1. Si(100)(2×1) with two F atoms per dimer (one on each Si), etch step (*Si)2(*SiF)SiF + HF(g) → (*Si)2SiF2 + *SiHF (HF breaking the Si-Si dimer bond; doped with As; As in place of a subsurface Si, two bonds from the site), lateral cell size: 1.18 nm²: transition-state theory on rev-vdW-DF2//r²SCAN+rVV10 (remark: r2SCAN+rVV10 missed its lab check on barriers; a state is metallic, and so sensitive to the k-mesh; for very heavy doping, and the dopant's effect is uncertain by about 0.1 eV) log10 of the reaction rate per free site in s⁻¹ from the gas phase at 1 Torr and 25 °C -15.4, log10 of the reaction rate per free site in s⁻¹ from the gas phase at 1 Torr and 250 °C -7.4, log10 of the reaction rate per free site in s⁻¹ from the gas phase at 1 Torr and 600 °C -3.1, log10 of the forward rate constant (s⁻¹) at 25 °C, starting from the adsorbed reactant -11.4, log10 of the forward rate constant (s⁻¹) at 250 °C, starting from the adsorbed reactant -1.2, log10 of the forward rate constant (s⁻¹) at 600 °C, starting from the adsorbed reactant 4.3
2. amorphous SiO2 surface bearing 4.1 OH per square nanometer, etch step (*O)2SiF2 + HCOOH(g) → (*O)SiF2(OCHO) + *OH (HCOOH breaking the Si-O back bond; once the site has reacted with 1 HF), Si site with initial bond lengths Si-F 1.57, 1.58 Å and Si-O 1.60, 1.61 Å, breaking the 1.61 Å bond, 1.45 nm² cell: transition-state theory on r²SCAN+rVV10 (remark: this method missed its lab check on barriers; one patch of a glass that a learned potential made; one site of one small amorphous model; the surface is metastable, as it has a lower form) log10 of the reaction rate per free site in s⁻¹ from the gas phase at 1 Torr and 25 °C -2.4, log10 of the reaction rate per free site in s⁻¹ from the gas phase at 1 Torr and 250 °C -1.0, log10 of the reaction rate per free site in s⁻¹ from the gas phase at 1 Torr and 600 °C -0.1, log10 of the forward rate constant (s⁻¹) at 25 °C, starting from the adsorbed reactant -1.9, log10 of the forward rate constant (s⁻¹) at 250 °C, starting from the adsorbed reactant 4.1, log10 of the forward rate constant (s⁻¹) at 600 °C, starting from the adsorbed reactant 7.3